DFT results

compound  space group  functional  result
BiIBr2  C2/m  r²SCAN+D3  electron mass in the lightest direction 0.23 mₑ; electron mass in the heaviest direction 4.25 mₑ; density-of-states mass of the electrons 1.28 mₑ; electrons' distance to the next band at their edge 0.67 eV; electrons' least distance to the next band, among the states near their edge 0.26 eV; hole mass in the lightest direction 1.28 mₑ
strontium zirconate  P4mm, #99  r2SCAN  electronic permittivity 4.16; lowest optical vibration 57 cm⁻¹; highest vibration at Γ, with the longitudinal shift 760 cm⁻¹; largest principal refractive index 2.04; largest principal Born charge of Zr 5.81 e